Calculated properties

We ran PBEsol on a neutral vacant As site in tetragonal Al2AsSb (P-4m2, #115) (32-atom cell) and found that its mean outward shift of the defect site's first shell of neighbours is -0.337 Å and its largest shift of a host atom is 0.532 Å.

We ran PBEsol on the (110) surface of ZnCl2 (I-42d) (9.7 Å film) and found that its mean distance to the nearest neighbour is 2.213 Å, its distance between the film's outermost nuclei is 9.080 Å and its shortest distance between two atoms is 2.096 Å.

We ran r2SCAN on NbV2SnO8 (Immm) and found that its density of states within about 0.4 eV of the Fermi level is 0.311 states/eV per atom, its spin polarisation near the Fermi level is 98.79 % and its largest spin moment on one atom is 1.451 μB.

When a neutral Al vacancy (site 3 of 3) in GaAlAs2 (P1) (24-atom cell) is calculated with HSE06 (remark: doubtful: the moment doesn't fit the electron count, so bands are partly filled on this k-mesh), the computed widest gap near the Fermi level is 0.743 eV, the computed gap between filled and empty levels is 0.000 eV, the net spin moment of the cell is 0.500 μB and the largest spin moment on one atom is 0.147 μB.

When cubic K3RbNa4Te4 (P-43m, #215) is calculated with PBE+D3(BJ) (remark: doubtful), the hole mass (harmonic mean over directions) is 8.657 m_e.

When a sheet of HfS2 (P63mc) (1 layer) is calculated with HSE06, the computed smallest direct gap is 2.993 eV.

We ran HSE06@PBE on the (10-10) face of hexagonal Ge3Si (P63mc, #186) (3.4 Å film, hydrogen-capped) and found that its ionization potential is 5.27 eV.

We ran MACE-MPA-0 (machine-learned potential) on the (010) face of monoclinic ZrTiSi2 (P21/m, #11) (7.4 Å film) and found that its surface energy is 1.88 J/m².

When brookite TiO2 (Pbca) is calculated with HSE06, the computed band gap is 3.86 eV. Experimentally, it has a band gap of 3.2 eV (brookite, approximate).

We ran PBE+D4 on a neutral Bi antisite on the Lu site in tetragonal LuBi2O4Cl (P4/mmm, #123) (32-atom cell, from the pure elements) (remark: doubtful: it includes the strain energy of another functional's geometry) and found that its defect formation energy is 6.73 eV.

We ran r2SCAN on the (010) face of monoclinic In2Ga2AlP5 (Cm, #8) (7.9 Å film) and found that its surface energy is 0.81 J/m².

We ran PBE on the (010) face of orthorhombic GeSnO4 (Cmmm, #65) (6.6 Å film) and found that its ionization potential is 7.66 eV.

We ran PBE on orthorhombic Hg4Cd4Se4Te3S (Imm2, #44) and found that its energy of mixing from HgCdSeTe and HgCdSeS in the Pmm2 structure is 8.536 meV/atom.

We ran PBEsol on the (110) surface of PdNiGaAl (P4mm) (6.2 Å film) and found that its density of states within about 0.2 eV of the Fermi level is 0.461 states/eV per atom.

We ran WC on CdMgZn2Se4 (P-42m) and found that its volume is 25.3 Å³ per atom.

We ran PBE on the (001) face of monoclinic HfTiO4 (P2/c, #13) (7.6 Å film) (remark: doubtful: it includes the strain energy of another functional's geometry) and found that its surface energy is 1.02 J/m².